- HfO2 (polar orthorhombic Pca2₁) doped with Ca on 6.25% of the cation sublattice and charge-balanced by vacancies on 3.12% of O sites, (001)-oriented film, ε = -2% (biaxial), one Hf30Ca2O62 special quasirandom structure, monodomain, x1 along the long cell axis, x3 along P referenced to fluorite: PBEsol (remark: not checked against measurements) out-of-plane d33,f of a substrate-clamped film -1.52 pm/V
- monoclinic HfO2, H_i-N_i pair, N↑ − N↓ equivalent to 0 μB at q = +2 and 1 μB at q = +1, higher-lying local minimum at q = +2: HISS (remark: one charge is never the lowest (negative U); this method missed its lab check) (2+/+) CTL above the VBM 2.71 eV, (2+/+) CTL below the CBM 3.87 eV
- Si, Pd_Si-H_i pair, overall spin moment 0 μB when the defect charge is +1, 1 μB when it is 0: r2SCAN (remark: the carrier changes its orbital on the way; from an extrapolated curve; such barriers missed their lab check, and real ones can be far lower) ΔE_b for electron capture, q = +1 (classical, from potential energy curves along the configuration coordinate) 0.94 eV
- gas-phase reaction TiCl4 + H2S → TiCl3(SH) + HCl: transition-state theory on r²SCAN-D4//PBE0-D3(BJ) (remark: not checked against measurements; the barrier from the reactants' complex may be much higher) log10(k′/s⁻¹), with k′ the pseudo-first-order rate constant at 100 Pa co-reactant and 200 °C -4.9, log10(k′/s⁻¹), with k′ the pseudo-first-order rate constant at 100 Pa co-reactant and 300 °C -3.4, log10(k′/s⁻¹), with k′ the pseudo-first-order rate constant at 100 Pa co-reactant and 400 °C -2.4